When perovskite (SrTiO3)_8 containing 4 substitutional Ca at Sr positions (single SQS, (001) film under +1% biaxial strain, space group Pm, pseudocubic axes a ≤ b) is calculated with LDA (remark: not checked against measurements; the perovskite cell's tilts and polarity may come from its cation order; for one orientation of the dopants), the mean bridging-anion bond angle between neighbouring octahedra is 159.9 deg.
When perovskite CdZrO3 (stress-free, space group R3c, pseudocubic axes a ≤ b ≤ c) is calculated with LDA (remark: not checked against measurements), the mean bridging-anion bond angle between neighbouring octahedra is 143.4 deg and the largest absolute difference between a cell angle and 90° is 2.6 deg.
When perovskite (SrTiO3)_8 containing 5 substitutional Ca at Sr positions (1 SQS cell, unstressed, sp. gr. Pm, apc ≤ bpc ≤ cpc) is calculated with LDA (remark: not checked against measurements; the perovskite cell's tilts and polarity may come from its cation order), the mean bridging-anion bond angle between neighbouring octahedra is 157.9 deg and the largest absolute difference between a cell angle and 90° is 0.5 deg.
When the Ruddlesden-Popper phase Sr2TiO4 (I4/mmm symmetry, relaxed to zero stress, a ≤ b along the ideal RP parent axes) is calculated with r²SCAN+rVV10 (remark: not checked against measurements), the mean bridging-anion bond angle between neighbouring octahedra is 180.0 deg.
When Ruddlesden-Popper Sr4Ti3O10 (stress-free, space group Cmce, the ideal Ruddlesden-Popper cell's axes a ≤ b) is calculated with r²SCAN+rVV10 (remark: not checked against measurements; its symmetry isn't settled), the mean bridging-anion bond angle between neighbouring octahedra is 178.4 deg.
When LaYO3 (perovskite) (space group 62 (Pnma), zero applied stress, pseudo-cubic basis with c ≥ b ≥ a) is calculated with PBEsol (remark: not checked against measurements), the mean bridging-anion bond angle between neighbouring octahedra is 138.9 deg and the largest absolute difference between a cell angle and 90° is 1.9 deg.
We ran LDA on the Ruddlesden-Popper phase Ca2TiO4 (stress-free, space group Pbca, the ideal Ruddlesden-Popper cell's axes a ≤ b) (remark: not checked against measurements) and found that its mean bridging-anion bond angle between neighbouring octahedra is 156.4 deg and its largest absolute difference between a cell angle and 90° is 0.1 deg.